Calculated properties

| compound | space group | case | theory | result |
|---|---|---|---|---|
| caesium-I | - | -2.4% uniaxial deformation along [001] | vdW-DF2 | density of states within about 0.2 eV of the Fermi level 0.971 states/eV per atom; mean Fermi velocity 6.459 10⁵ m/s |
| N$_{4}$Nb$_{2}$TaTi | P3m1 | lattice parameters set to ZrTaNb$_{2}$N$_{4}$ values | r²SCAN | density of states within about 0.2 eV of the Fermi level 0.285 states/eV per atom |